Simulation summary

(3 NH2 + 1 NH3) per 4 top Al atoms on AlN(0001), reaction N-H* + Hf(NEtMe)4 → N-Hf(NEtMe)3* + HNEtMe (Hf(NEtMe)4 = tetrakis(ethylmethylamido)hafnium), surface cell area 1.00 nm² by r²SCAN+rVV10 (remark: crowded by its periodic images; the polar slab has an unscreened field) => dTS(H–N) of the bond formed in the reaction 1.29 angstrom, dTS(Hf–N) of the bond formed in the reaction 2.89 angstrom, dTS(N–H) of the bond cleaved in the reaction 1.32 angstrom, dTS(Hf–N) of the bond cleaved in the reaction 2.21 angstrom, lower bound on the imaginary frequency of the transition state 991 cm^-1, zero-point correction to the TS energy referenced to the separated reactants -0.01 eV
product complex of the gas-phase protolysis Ru(EtCp)(dmpd) + HI → Ru(EtCp)I + Hdmpd, singlet; Hdmpd: 2,4-dimethyl-1,3-pentadiene, dmpd: 2,4-dimethylpentadienyl by PBE0-D3(BJ)//ωB97X-D3(BJ) (remark: not checked against measurements) => 298 K enthalpy referenced to the isolated reactants -101.1 kJ mol⁻¹
bare RuAl(110), surface Ru atom (bonded to 6 Al and 4 Ru, and to C and Al of the adsorbate; 0.2 Å above the adsorbate-free surface's top heavy atom) beside intact adsorbed AlMe2Cl, coverage 1.00 per nm² by PBEsol ΔSCF on r²SCAN+rVV10 geometries (remark: its lab check passed, but had no case like this; at best metastable, as a reacted form is lower) => EB(Ru 3d5/2) − EB(substrate Ru 3d5/2) 0.23 eV
CCHCHC* dissociation to 2 CHC* on Ru(10-11) by rev-vdW-DF2 => carbon–carbon distance in the transition structure (bond being broken) 2.02 angstrom, magnitude of the imaginary vibrational wavenumber at the saddle point, slab kept rigid 596 cm^-1, net Bader charge of the adsorbate at the transition state -1.23 e, ZPE difference between transition state and initial state -0.13 eV
ring cleavage of surface-bound cyclo[C(CH2CH3)(O)CHCHCHCHCH] to give the open-chain species CH3CH2C(O)CHCHCHCHCH* on Mo(110) by rev-vdW-DF2 (remark: this method missed its lab check) => transition-state energy relative to the adsorbed reactant 0.44 eV
amorphous indium zinc oxide with an atomic In:Zn ratio of 1:1, O atom (bonded to 1 In and 2 Zn; 3.84 Å from the defect) at interstitial H (charge -1; as a hydroxyl; nearest metals Zn at 2.5 Å, Zn at 2.6 Å, Zn at 2.7 Å, In at 2.8 Å and Zn at 3.0 Å) by r2SCAN meta-GGA (remark: such values missed their lab check; a learned potential made the glass; it may ionize in a larger cell; metals trap two of the electrons, and in HSE06 such forms are almost never as stable as charge +1; includes a lasting rearrangement of the glass) => ¹⁷O QCC (C_Q) 3.23 MHz, quadrupolar asymmetry parameter ηQ 0.51
LaF3(0001), ligand transfer F* + BCl3 → Cl* + BFCl2, which hands Cl to a top La atom (originally bonded to 9 F), 1.33 nm² cell by ωB97M-V//r²SCAN+rVV10 (remark: r2SCAN+rVV10 missed its lab check on barriers) => activation energy from the adsorbed state 0.45 eV, energy of the TS referenced to the separated reactants -0.96 eV, reverse activation energy from the adsorbed products 0.37 eV, overall barrier height with desorption, max(Ej − Ei) for state j after state i 0.57 eV
4H-SiC(0001) with bilayer-height steps and H termination away from the reaction site, reaction C2H2(g) → C2H2* (addition to dangling bonds; one C atom bonds to the bare site) at a bare C atom at a step's edge, H on an adjacent C, 2.62 nm² surface cell by r²SCAN+rVV10 (remark: not checked against measurements) => adsorption energy before reaction, E(adsorbed) − E(separated) -0.20 eV, energy of reaction, from isolated reactants to product -0.96 eV
a free-standing (100) film of 12 cation layers cut from monoclinic (P21/c) ZrO2, bare by one-shot HSE06 on r²SCAN+rVV10 orbitals and geometries (remark: not checked against measurements; the k-mesh can miss a band edge) => mean IE of the two faces 8.25 eV, average electron affinity (EA) of the top and bottom surfaces 3.17 eV, calculated band gap (counting any surface states) 5.08 eV
the gas-phase ligand exchange TaF5 + AlI3 → TaF4I + AlFI2 by ωB97X-D3(BJ) => 298 K reaction entropy at 1 bar 20.1 J/(mol K), change in zero-point energy on reaction 0.0 kJ mol⁻¹
the gas-phase dissociative ionization e⁻ + SiH2I2 → SiHI2⁺ + H + 2 e⁻ by PBE0-D3(BJ)//ωB97X-D3(BJ) (remark: not checked against measurements) => 0 K thermochemical threshold energy 10.92 eV
isolated MgO(110) slab of 10 cation planes built from the B1 (Fm-3m) phase, 2 by 2 cell, top and bottom faces each with 2 × (O removed, NH put in its place) per 50 Å² cell by r²SCAN+rVV10 (remark: not checked against measurements; sensitive to the arrangement of H) => d_7,8 (cation layers numbered from the higher-E_vac surface) 1.445 angstrom, d_8,9 (cation layers numbered from the higher-E_vac surface) 1.573 angstrom, d_9,10 (cation layers numbered from the higher-E_vac surface) 1.287 angstrom
TiO2:B (α-PbO2 structure, 2 B_Ti and 1 V_O in the 16-f.u. cell), lowest-energy config. found, stress σ = 0, s.g. P1 by r²SCAN+rVV10 (remark: not checked against measurements; the α-PbO2-type cell's phonons weren't tested) => average Ti–ligand bond length 1.929 angstrom, effective co-ordination number of titanium 5.3, average B–ligand bond length 1.385 angstrom, effective co-ordination number of boron 3
interstitial H in non-crystalline In-Zn oxide of metal ratio In:Zn = 1:5, charge -1, H bonded to an O whose neighbours are Zn at 2.02 Å, In at 2.21 Å, In at 2.42 Å, next O at 1.8 Å from the H by r2SCAN meta-GGA (remark: a learned potential made the glass; this method's wavenumbers just missed their lab check) => harmonic O-H stretching frequency 3294 cm^-1, interatomic distance of the O–H bond 0.986 angstrom, QB(H) 0.60 e
underdense amorphous InGaZnO4 of density 5.24 g/cm³, In atom (neighbours O at 2.10, 2.15, 2.20 and 2.32 Å; nearest metal Zn at 3.15 Å; 2.25 Å from the defect) with the most spin in its sphere at an O vacancy holding one H (charge 0; as H on metal; the missing O was bonded to 1 In, 1 Ga and 1 Zn; nearest metals Zn at 2.1 Å, Ga at 2.2 Å, In at 2.3 Å, Zn at 2.8 Å and In at 3.0 Å) by HSE06 on r²SCAN geometries (remark: not checked against measurements; a learned potential made the glass; this method's Ga and In couplings were 30 to 70% too small in two measured radicals; the isotropic part lacks core polarization; this form is never the stable one in HSE06) => ¹¹⁵In isotropic hyperfine coupling constant 6957 MHz, ¹¹⁵In A-tensor principal value (smallest by absolute value) 6867 MHz, A_mid(¹¹⁵In) (hyperfine principal value of intermediate magnitude) 6877 MHz, ¹¹⁵In A-tensor principal value (largest by absolute value) 7126 MHz
gaseous SnCl3(NHtBu), name: (tert-butylamido)trichlorotin by r²SCAN-D4//ωB97X-D3(BJ) (remark: not checked against measurements) => vertical ionisation energy (VIE) 9.06 eV, vertical first electron affinity 0.61 eV, adiabatic electron affinity Eea 2.05 eV, anion VDE 3.27 eV
dissociation of adsorbed Al(CH3)2BrCl into Al(CH3)2Cl* and Br* on Al-terminated Al3Ti(110) by harmonic transition-state theory on RPBE//rev-vdW-DF2 => log10(kf/s⁻¹) at 200 °C 6.3, log10(kf/s⁻¹) at 300 °C 7.5, log10(kf/s⁻¹) at 400 °C 8.2
monoclinic gallium sesquioxide, Cl_O–N_O center, ground-state configuration in each charge state by HSE06 hybrid DFT (remark: the supercell may bias an open shell's anisotropy; not checked against measurements) => ΔEf (q = +1, EF = E_VBM) at a hydrostatic volume change ΔV/V0 = -1.5% 205 meV, ΔEf (q = +1, EF = E_VBM) at a hydrostatic volume change ΔV/V0 = +1.5% -201 meV, ΔE_form (-2% biaxial strain, (001) plane, q = +1, EF at VBM) 360 meV, ΔE_form (+2% biaxial strain, (001) plane, q = +1, EF at VBM) -243 meV, ΔE^f (q = +1, EF = Ev, σ ∥ [100], ε = -1%) 25 meV, ΔE^f (q = +1, EF = Ev, σ ∥ [100], ε = +1%) -23 meV
electron-impact ion-pair formation from gas-phase ClO3F giving ClO3⁺ and F⁻ by B2GP-PLYP-D3(BJ)//ωB97X-D3(BJ) (remark: not checked against measurements) => 0 K thermochemical threshold energy 10.17 eV
the aqueous cleavage of the Si-O bond of Si(CH(CH3)2)(OH)2-OSiH3 (a cluster model of a low-k film or a silane's monolayer) by HF with H3O⁺, 3 further explicit waters, etchant at 1 mol/L, its parts already together, associative path by B3LYP-D4/C-PCM (remark: this method missed its lab check) => Gibbs free energy increase at 25 °C between the two points that define the ωB97M-V barrier 73.8 kJ mol⁻¹
gas-phase electron-impact dissociative ionization P(CF3)2 + e⁻ → P(CF3)⁺ (rearranged) + CF3 + 2e⁻ by ωB97M-V//ωB97X-D3(BJ) (remark: not checked against measurements) => 0 K thermochemical threshold energy 10.85 eV
cubic gallium monoarsenide, N_As–V_Ga center, charge -1, spin 1, about Cs symmetry, nucleus: As with 4 Ga at 2.45 to 2.48 Å, 4.08 Å from the atom with the most spin, mean of 2 alike by HSE06 hybrid DFT (remark: the isotropic part lacks core polarization; in a test radical the isotropic part was over 25% off the all-electron value) => smallest-magnitude principal value of the ⁷⁵As hyperfine tensor 1.11 MHz, principal HFCC A(⁷⁵As), intermediate in magnitude 1.66 MHz, largest-magnitude principal value of the ⁷⁵As hyperfine tensor 27.4 MHz
NO adlayer on the Al/Ni-terminated NiAl(110) surface, supercell area of 0.94 nm² by rev-vdW-DF2 => Φ at 5.3 adsorbates per nm² 6.06 eV, average Bader charge per adsorbate at a coverage of 5.3 nm⁻² -1.57 e, Φ at 13.8 adsorbates per nm² 6.64 eV, average Bader charge per adsorbate at a coverage of 13.8 nm⁻² -0.78 e, Φ at 14.9 adsorbates per nm² 6.35 eV, average Bader charge per adsorbate at a coverage of 14.9 nm⁻² -0.65 e
diamond cubic elemental silicon (Fd-3m, no. 227), Te_Si–V_Si center, overall spin moment 1 μB when the defect charge is -1, 0 μB when it is -2 by HSE06 hybrid DFT (remark: it has rearranged away from the named sites; one vibration describes it poorly; such values missed their lab check) => HR factor, q = -1, starting at the q = -2 geometry 39, effective vibrational energy ħΩ of the charge -1 state along the -1/-2 configuration coordinate 8 meV, HR factor, q = -2, starting at the q = -1 geometry 45, effective vibrational energy ħΩ of the charge -2 state along the -1/-2 configuration coordinate 6 meV, emission FWHM at 0 K for hole capture in charge state -2 0.03 eV
ordered Hf0.5Zr0.5O2 (Pc, no. 7), F_O–V_O center, polar orthorhombic phase, Hf and Zr in alternate (001) planes, charge 0, spin 1/2, on the O site with 2 Hf and 1 Zr at a mean 2.11 Å and the O site with 2 Hf and 2 Zr at a mean 2.19 Å, about C1 symmetry, nucleus: Zr with 7 O at 2.03 to 2.30 Å, 3.56 Å from the atom with the most spin by HSE06 hybrid DFT (remark: hardly checked against measurements for such a metal; the orbital term is left out, and may be large; the isotropic part lacks core polarization) => anisotropic component (A∥ − A_iso)/2 of the ⁹¹Zr hyperfine tensor -0.51 MHz
unimolecular decomposition GeCl2⁻ → Cl⁻ + GeCl in vacuum by ωB97M-V//ωB97X-D3(BJ) (remark: not checked against measurements) => dissociation energy at 0 K 1.90 eV
[SnF3(OH)2(H2O)]- (solvent: water), six-coordinate octahedral, total spin 0 by ωB97M-V/SMD//B3LYP-D4 with 12 explicit outer waters => net IAO charge on the outer-sphere waters -0.19 e
O interstitial in an Pt(111)-electroded amorphous Al2O3 stack, 3.9 Å into the electrode, measured from interface 1, 9.9×10¹³/cm² by r2SCAN meta-GGA (remark: one site in one model; includes a wider rearrangement of the stack; not checked against measurements) => ΔEf at the gate-electrode Fermi level, O2 molecules as reference 0.88 eV
CO on GaN(0001), top Ga atoms three-quarters OH-terminated and one-quarter H2O-terminated, molecular adsorption, coverage 0.95 nm⁻² by r²SCAN+rVV10 (remark: not checked against measurements; the slab has an unscreened polarization field; the surface is metastable, as it has a lower form; at best metastable, as a reacted form is lower in r2SCAN+rVV10) => adsorption energy (negative if bound) -0.20 eV
the aqueous cleavage of the Si-Si bond of SiH2(OH)-Si(OH)3 (a cluster model of silicon) by F⁻, 3 further explicit waters, etchant at 1 mol/L, associative path by ωB97M-V/C-PCM//B3LYP-D4 (remark: this method missed its lab check) => complexation free energy at 25 °C (reactant complex minus separated reactants) -1.1 kJ mol⁻¹, Gibbs free energy of the first intermediate (adduct) relative to the separated reactants at 25 °C 12.3 kJ mol⁻¹, Gibbs free energy ΔG at 25 °C of the second transition state, in which the Si–Si bond breaks, referenced to infinitely separated reactants 53.8 kJ mol⁻¹, ΔG of the second intermediate vs. separated reactants (bond broken, new group bound to the center, 25 °C) 47.8 kJ mol⁻¹, free energy at 25 °C of the third activated complex (2 hydrogen transfers) with the separated reactants taken as zero 55.4 kJ mol⁻¹, G(product complex) − G(separated reactants) at 25 °C -122.7 kJ mol⁻¹
the gas-phase dissociation BMe3(NMe3) → BMe3 + NMe3 by PBE0-D3(BJ)//ωB97X-D3(BJ) (remark: not checked against measurements) => bond dissociation energy at 0 K 0.62 eV
gas-phase reaction Ti(NEtMe)4 + H2 → TiH(NEtMe)3 + HNEtMe by transition-state theory on ωB97M(2)//PBE0-D3(BJ) (remark: not checked against measurements) => log10 of the pseudo-first-order rate coefficient (s⁻¹) at 200 °C under 100 Pa of the co-reactant -10.2, log10 of the pseudo-first-order rate coefficient (s⁻¹) at 300 °C under 100 Pa of the co-reactant -7.9, log10 of the pseudo-first-order rate coefficient (s⁻¹) at 400 °C under 100 Pa of the co-reactant -6.3